DFT results

With HSE06 on r²SCAN+rVV10 geometries, we obtain for a 6-layer MoS2 slab with the stacking sequence AbA BcB AbA BcB AbA BcB (anion positions in capital letters, lowest atomic plane first) (remark: not checked against measurements) a share of the valence band maximum on layer 6 from the bottom of 3 %, a conduction band minimum relative to the vacuum above (at K) of -4.269 eV, a share of the conduction band minimum on layer 1 from the bottom of 0.00 %, a share of the conduction band minimum on layer 2 from the bottom of 0.00 %, a share of the conduction band minimum on layer 3 from the bottom of 50 % and a share of the conduction band minimum on layer 4 from the bottom of 0.00 %.